Calculated properties

CH3 adsorbed on Al/Cu-terminated η2-CuAl(001) (axes b < c < a) was studied in r²SCAN+rVV10//rev-vdW-DF2 (remark: the same calculation in rev-vdW-DF2 missed its lab check on binding energies), where its harmonic-oscillator adsorption free energy at 10 Pa, 200 °C equals -1.13 eV, its harmonic-oscillator adsorption free energy at 10 Pa, 300 °C equals -0.91 eV and its harmonic-oscillator adsorption free energy at 10 Pa, 400 °C equals -0.68 eV.
AlFI₂ on Al-terminated ZrAl₃(110) with the ZrAl₃-type (D0₂₃) structure was studied in rev-vdW-DF2 (remark: this method missed its lab check on binding energies), where its harmonic-oscillator adsorption free energy at 10 Pa, 200 °C equals -1.24 eV, its harmonic-oscillator adsorption free energy at 10 Pa, 300 °C equals -0.97 eV and its harmonic-oscillator adsorption free energy at 10 Pa, 400 °C equals -0.69 eV.
adsorbed RhCl₃ on Rh(100) was studied in optB88-vdW//rev-vdW-DF2 (remark: the same calculation in rev-vdW-DF2 missed its lab check on binding energies; a pose with a barely broken bond is lower; some starts fell apart, so it may be short-lived), where its harmonic-oscillator adsorption free energy at 10 Pa, 200 °C equals -3.64 eV, its harmonic-oscillator adsorption free energy at 10 Pa, 300 °C equals -3.35 eV and its harmonic-oscillator adsorption free energy at 10 Pa, 400 °C equals -3.05 eV.
Within optB88-vdW//rev-vdW-DF2, Al(CH₃CH(CH₂)CH₃)Cl₂ on the Al-terminated NiAl(100) surface (remark: the same calculation in rev-vdW-DF2 missed its lab check on binding energies) is found to have a harmonic-oscillator adsorption free energy at 10 Pa, 200 °C of -1.41 eV, a harmonic-oscillator adsorption free energy at 10 Pa, 300 °C of -1.13 eV and a harmonic-oscillator adsorption free energy at 10 Pa, 400 °C of -0.85 eV.